Task: estimate the LAK on r2SCAN geometries result for an In atom (bonded to 6 O at 2.13 to 2.25 Å) in amorphous In-Ga oxide (In:Ga = 1:1) (defect-free, quenched sample 3) (remark: such values missed their lab check, which had only other elements; a learned potential made the glass).
Answer: quadrupole coupling C_Q of ¹¹⁵In -96 MHz

Q: What does r2SCAN+rVV10 give for tetragonal (P42/nmc) HfO2 with Si on 3.12% of the cation sites (stress-free, one quasi-random Hf31SiO64 cell) (remark: not checked against measurements; the cell is held, and may deform if free)?
A: The mean optical permittivity is 4.72.

Task: estimate the r2SCAN+rVV10 result for the reaction WF4* → WF3* + F* (further dissociation; following WF6 → WF5* + F* and then WF5* → WF4* + F*; the grafted W is bonded to three Ru of the surface) on adsorbate-free Ru(0001) (A = 1.01 nm² per surface cell).
Answer: W-F distance at the transition state (a bond that the reaction breaks) 2.62 Å and lower bound on the transition state's imaginary frequency 183 cm-1

Q: What does rev-vdW-DF2 give for a 3-layer stack of InSe in AbbA BccB AbbA stacking (sites lettered from the bottom, anions in capitals) (remark: not checked against measurements)?
A: The calculated band gap is 0.71 eV.

Q: What does r²SCAN give for N on O's site with added H near the interface of amorphous HfO2 on amorphous InGaZn4O7 (2.7 Å into the amorphous InGaZn4O7 from interface 1) (remark: one site in one model; includes a wider rearrangement of the stack; the passivant doesn't stay bonded at the defect; not checked against measurements)?
A: The binding energy (positive if bound) relative to a free H atom (Fermi level at the VBM of amorphous InGaZn4O7) is 4.54 eV and the binding energy (positive if bound) relative to a free H atom (Fermi level at mid-gap of amorphous InGaZn4O7) is 3.87 eV.

Task: estimate the TASK result for RhTi2 in I4/mmm (remark: not checked against measurements).
Answer: Fermi surface area summed over both spins 20.5 Å⁻², mean Fermi velocity 5.21 ×10⁵ m/s and density of states at the Fermi level 0.375 states/(eV atom)

Task: estimate the HSE06 + Boltzmann transport with a constant relaxation time result for Ga12PdLu4 in Im-3m (structure optimized with r2SCAN) (remark: the same calculation in r2SCAN missed its lab check on Hall coefficients for a constant mean free path).
Answer: ordinary weak-field Hall coefficient at 295 K (negative if electron-like) 1.40 ×10⁻¹⁰ m³/C

Task: estimate the HSE06//r2SCAN+rVV10 result for the removal of one surface atom as SnCl4(g) on previously adsorbate-free (110) face of rutile-structure SnO2 in which 2 chlorine atoms take the place of each of 4.7 oxygen atoms per nm² (surface area of 1.29 nm² per cell) (remark: not checked against measurements; an upper bound; sensitive to the slab's thickness).
Answer: removal energy (at the easiest site found, with any ligands taken from the surface) 2.74 eV

Task: estimate the HSE06 ΔSCF on r2SCAN geometries result for the nearest metal to an H on metal at interstitial H (charge -1) in amorphous InGaZnO4 of low density (5.53 g/cm³) (remark: not checked against measurements; a learned potential made the glass; most sites include a lasting rearrangement of the glass; most sites probably have a lower form).
Answer: scatter (1σ) of the core-level Ga 2p binding-energy shift (over 7 sites where that is Ga) 0.19 eV

Q: What does HSE06 (partly with r2SCAN force constants) + T-matrix and Boltzmann transport give for a N(P) center in zinc-blende aluminium phosphide in F-43m (electrically neutral) (remark: the same calculation in r2SCAN missed its lab check)?
A: The lattice thermal conductivity at 300 K (1e17 defects/cm³) is 105 W/(m K), the lattice thermal conductivity at 300 K (1e18 defects/cm³) is 105 W/(m K), the lattice thermal conductivity at 300 K (1e19 defects/cm³) is 98.7 W/(m K), the lattice thermal conductivity at 300 K (1e20 defects/cm³) is 72.6 W/(m K) and the lattice thermal conductivity at 300 K (1e21 defects/cm³) is 36.4 W/(m K).

Task: estimate the r2SCAN on HSE06 geometries result for a Cr(Si) center in alpha-quartz silicon dioxide in P3_221 (charge -2, spin 2, about C2 symmetry, nucleus: O with 2 Si at 1.60 to 1.61 Å, 3.57 Å from the atom with the most spin, mean of 4 alike).
Answer: quadrupole coupling eQVzz/h of ¹⁷O -5.38 MHz and net spin on the atom (in its Voronoi cell) 0.007 electrons

Task: estimate the HSE06-D3(BJ)//r2SCAN+rVV10 result for the reaction C2H5* → H* + C2H4(g) (β-hydride elimination; the group's β H atom goes to the C atom that bore the alkyl) at two neighbouring atoms of a step's edge (C-C2H5 and C-H) on otherwise H-covered 4H-SiC(0001) with bilayer steps (2.62 nm² cell) (remark: not checked against measurements).
Answer: reaction energy (to the separated products) 0.69 eV, reaction energy (to the adsorbed products, before desorption) 0.40 eV and desorption energy of the gaseous product 0.30 eV